Computed values

formula & space group & method & remark & ΔH$_{f}$ [eV per atom] \\
\hline
ordered Mo$_{1.5}$W$_{0.5}$O$_{3}$ & R3 & vdW-DF2 & doubtful: it includes the strain energy of another functional's geometry & -1.99 \\
Pd2 Ti1 Zn1 & P4/mmm & vdW-DF-cx & - & -0.61 \\
Ag1 As1 Li2 S4 & I$\bar{4}$2m & PET-OMAD-S (machine-learned potential) & - & -0.58 \\
BaLa2Co & R3m & MACE-MPA-0 (machine-learned potential) & - & -0.06 \\